Computed values

r2SCAN+rVV10 run on PbCaSrCl6 [P4_2nm, No. 102] finished: conduction-band density-of-states effective mass = 9.8 m_0, Nc at 300 K = 7.7e+20 per cm³, gap to the next-higher conduction band = 0.00 eV, hole mass = 2.1 m_0, hole density-of-states effective mass = 7.5 m_0, Nv at 300 K = 5.1e+20 per cm³
r2SCAN+rVV10 run on CuNa2Rb3P2 [P6_3/mmc, No. 194] finished: conduction-band density-of-states effective mass = 0.28 m_0, Nc at 300 K = 3.7e+18 per cm³, gap to the next-higher conduction band = 0.54 eV, hole mass = 2.4 m_0, hole density-of-states effective mass = 4.2 m_0, Nv at 300 K = 2.2e+20 per cm³
r2SCAN+rVV10 run on C24H28B2N16O2Sr [P-1, No. 2] finished: conduction-band density-of-states effective mass = 10 m_0, Nc at 300 K = 7.9e+20 per cm³, gap to the next-higher conduction band = 0.00 eV, hole mass = 5.1 m_0, hole density-of-states effective mass = 4.3 m_0, Nv at 300 K = 2.3e+20 per cm³
r2SCAN+rVV10 run on Tl2SI6 [Fm-3m, No. 225] finished: conduction-band density-of-states effective mass = 0.45 m_0, Nc at 300 K = 7.6e+18 per cm³, gap to the next-higher conduction band = 1.65 eV, hole mass = 0.85 m_0, hole density-of-states effective mass = 5.2 m_0, Nv at 300 K = 3e+20 per cm³
DFT-r2SCAN run on Ca(PF6)F [P-1] finished: conduction-band density-of-states effective mass = 0.67 m_0, Nc at 300 K = 1.4e+19 per cm³, gap to the next-higher conduction band = 1.04 eV, hole mass = 25 m_0, hole density-of-states effective mass = 23 m_0, Nv at 300 K = 2.8e+21 per cm³
DFT-r2SCAN run on In3Tl2KF12 [R-3m, No. 166] finished: conduction-band density-of-states effective mass = 0.69 m_0, Nc at 300 K = 1.4e+19 per cm³, gap to the next-higher conduction band = 1.69 eV, hole mass = 19 m_0, hole density-of-states effective mass = 21 m_0, Nv at 300 K = 2.4e+21 per cm³
r2SCAN+rVV10 run on Cs3Ca2NpS6 [C2/m] finished: conduction-band density-of-states effective mass = 3.4 m_0, Nc at 300 K = 1.6e+20 per cm³, separation between the lowest conduction band and the next one of the same spin = 0.07 eV, energy distance to the bottom of the conduction band of opposite spin = 0.91 eV, hole mass = 7.8 m_0, hole density-of-states effective mass = 4.5 m_0
r2SCAN+rVV10 run on C5H8Cl3MnNO [P2_1/c, No. 14] finished: conduction-band density-of-states effective mass = 13 m_0, Nc at 300 K = 1.2e+21 per cm³, separation between the lowest conduction band and the next one of the same spin = 0.00 eV, hole mass = 6.1 m_0, hole density-of-states effective mass = 9.0 m_0, Nv at 300 K = 6.8e+20 per cm³
r2SCAN+rVV10 run on LaPbRbCl6 [P-31c, No. 163] finished: conduction-band density-of-states effective mass = 34 m_0, Nc at 300 K = 5e+21 per cm³, gap to the next-higher conduction band = 0.00 eV, hole mass = 19 m_0, hole density-of-states effective mass = 19 m_0, Nv at 300 K = 2.2e+21 per cm³
DFT-r2SCAN run on Na2UO9P2 [Pna2_1, No. 33] finished: conduction-band density-of-states effective mass = 48 m_0, Nc at 300 K = 8.3e+21 per cm³, gap to the next-higher conduction band = 0.00 eV, hole mass = 2.8 m_0, hole density-of-states effective mass = 3.8 m_0, Nv at 300 K = 1.9e+20 per cm³
r2SCAN+rVV10 run on TcC3O3Cl [I-43m, No. 217] finished: conduction-band density-of-states effective mass = 5.7 m_0, Nc at 300 K = 3.4e+20 per cm³, gap to the next-higher conduction band = 0.00 eV, hole mass = 36 m_0, hole density-of-states effective mass = 28 m_0, Nv at 300 K = 3.7e+21 per cm³
r2SCAN+U+rVV10 run on Mo2KO2Cl7 [C2/c, No. 15] finished: conduction-band density-of-states effective mass = 5.8 m_0, Nc at 300 K = 3.5e+20 per cm³, separation between the lowest conduction band and the next one of the same spin = 0.00 eV, energy distance to the bottom of the conduction band of opposite spin = 0.25 eV, hole mass = 11 m_0, hole density-of-states effective mass = 7.5 m_0
r2SCAN+U run on MoLaBa2O6 [C2/m, No. 12] finished: conduction-band density-of-states effective mass = 2.0 m_0, Nc at 300 K = 6.9e+19 per cm³, separation between the lowest conduction band and the next one of the same spin = 0.19 eV, hole mass = 5.8 m_0, hole density-of-states effective mass = 8.4 m_0, Nv at 300 K = 6.1e+20 per cm³
r2SCAN+rVV10 run on Ac2Ba2S5 [Cmce, No. 64] finished: conduction-band density-of-states effective mass = 1.1 m_0, Nc at 300 K = 3.1e+19 per cm³, gap to the next-higher conduction band = 0.61 eV, hole mass = 1.2 m_0, hole density-of-states effective mass = 2.2 m_0, Nv at 300 K = 8.3e+19 per cm³
r2SCAN+rVV10 run on K4ThSe4 [C2/m] finished: conduction-band density-of-states effective mass = 0.60 m_0, Nc at 300 K = 1.2e+19 per cm³, gap to the next-higher conduction band = 0.61 eV, hole mass = 2.1 m_0, hole density-of-states effective mass = 4.6 m_0, Nv at 300 K = 2.5e+20 per cm³
DFT-r2SCAN run on LiB2AsO6 [R-3, No. 148] finished: conduction-band density-of-states effective mass = 1.1 m_0, Nc at 300 K = 2.9e+19 per cm³, gap to the next-higher conduction band = 3.75 eV, hole mass = 2.8 m_0, hole density-of-states effective mass = 8.4 m_0, Nv at 300 K = 6.1e+20 per cm³